Calculated properties

formula; symmetry; functional; density of states within about 0.2 eV of the Fermi level [states/eV per atom]; mean Fermi velocity [10⁵ m/s]
MgCu2In; Fm-3m; LDA; 0.205; 12.85